xenotime YPO4 (I41/amd), (101) facet, terminated by Y over 2 O, from the bulk band edges by DFT-HSE06 → valence band maximum below the vacuum level 6.31 eV
monoclinic LaTaO4 (P21/c), tantalum vacancy (V_Ta), optimal growth conditions for forming the defect by r²SCAN with HSE06 band edges → formation energy (charge -5, Fermi level at VBM) 16.62 eV